First-principles data

amorphous InGaZnO4 cooled from the melt at 3 K/ps, O atom (neighbours Ga at 1.86 Å (which has 3 O), Zn at 1.93 Å (4 O), In at 2.15 Å (5 O); 2.1 Å from the defect) at an O vacancy (charge 0; the missing O was bonded to 3 Ga; nearest metals Ga at 1.7 Å, Ga at 1.9 Å, Ga at 2.4 Å, Ga at 2.8 Å and Zn at 3.3 Å), broadening of 1 eV, energy axis shifted so the ZnO peak matches experiment by r2SCAN with a full core hole (remark: such values missed their lab check; a learned potential made the glass) -> oxygen K-edge photoabsorption onset (defined by σ reaching 0.25 Mb) 531.45 eV, O K-edge XAS centroid (528–548 eV) 538.51 eV, O K-edge NEXAFS peak position (1st of 3) 533.4 eV, energy position of oxygen K-edge XANES peak 2 of 3 536.2 eV, oxygen K-edge NEXAFS peak position (3rd peak out of 3) 545.2 eV